Compound & Symmetry & Method & θD from the mean sound velocity [K] & experiment \\
\hline
GaAl2As2P & P3m1 & r2SCAN & 418.1 & - \\
ReNiBi & F-43m & RPBE & 168.6 & - \\
wurtzite AlAs & - & LDA & 389.3 & AlAs (cubic, F-43m): Debye temperature 417 K (300 K) \\
strontium calcium zirconium oxide (SrCaZr2O6) & Cmmm, orthorhombic & SevenNet-0+D3(BJ) (machine-learned potential) & 581.3 & - \\